Simulation summary

compound	space group	theory	result
Pd₂Ni₂Co₃	C2/m	r2SCAN + spin-orbit coupling	MCA constant 0.38 MJ/m³; magnetocrystalline anisotropy energy 0.040 meV per magnetic atom; μ₀H_K 0.86 T; hardness parameter κ 0.62; upper bound on (BH)_max 241 kJ/m³
FeCrV₂	P4/mmm	r2SCAN + spin-orbit coupling	MCA constant 0.072 MJ/m³; magnetocrystalline anisotropy energy 0.0057 meV per magnetic atom
V₃TiGaSe₈	R3m	r2SCAN + spin-orbit coupling	MCA constant 0.23 MJ/m³; magnetocrystalline anisotropy energy 0.099 meV per magnetic atom; μ₀H_K 2.3 T
FeMo₂	I4/mcm	r2SCAN + spin-orbit coupling	MCA constant -0.037 MJ/m³; magnetocrystalline anisotropy energy -0.0097 meV per magnetic atom
CdGaCrO4	Imma	r2SCAN + spin-orbit coupling	MCA constant 0.021 MJ/m³; magnetocrystalline anisotropy energy 0.011 meV per magnetic atom
RhVP	Pnma	r2SCAN + spin-orbit coupling	MCA constant 0.34 MJ/m³; magnetocrystalline anisotropy energy 0.084 meV per magnetic atom
Au2MnIn	P2/m	r2SCAN + spin-orbit coupling	MCA constant 0.036 MJ/m³; magnetocrystalline anisotropy energy 0.017 meV per magnetic atom
Fe₄Ta₃Ti	P4/mmm	r2SCAN + spin-orbit coupling	MCA constant 0.27 MJ/m³; magnetocrystalline anisotropy energy 0.048 meV per magnetic atom; μ₀H_K 2.2 T; hardness parameter κ 1.88; upper bound on (BH)_max 19 kJ/m³
FeScSi	I4/mmm	r2SCAN + spin-orbit coupling	MCA constant -0.60 MJ/m³; magnetocrystalline anisotropy energy -0.18 meV per magnetic atom
tetragonal MnRh₂Sb	-	r2SCAN + spin-orbit coupling	MCA constant -0.27 MJ/m³; magnetocrystalline anisotropy energy -0.10 meV per magnetic atom
Ni2Rh5Ir2	P-1	r2SCAN + spin-orbit coupling	MCA constant 2.28 MJ/m³; magnetocrystalline anisotropy energy 0.85 meV per magnetic atom; μ₀H_K 22 T; hardness parameter κ 6.48; upper bound on (BH)_max 14 kJ/m³
NiRh6Pt	C2/m	r2SCAN + spin-orbit coupling	MCA constant 0.80 MJ/m³; magnetocrystalline anisotropy energy 0.54 meV per magnetic atom